Calculated properties

Calculations on a sheet of MoTe$_{2}$ with PBE yield an in-plane ⟨Y$_{2D}$⟩ of 78.30 N/m.

Calculations on NaLaZr$_{2}$O$_{6}$ (Amm2) with PBEsol yield a calculated energy gap of 3.40 eV.

Calculations on HfSSe (P3m1) (+1% biaxial strain parallel to (0001)) with PET-OMAD-S+D3(BJ) (machine-learned potential) (remark: without LO-TO splitting) yield a highest Γ-point phonon frequency of 301 cm-1.

Calculations on PbSn (R$\bar{3}$m) (under biaxial strain of +3% in the (10$\bar{1}$0) plane, other dimensions fixed) with PBEsol (remark: doubtful) yield a strain energy of 15.16 meV per atom.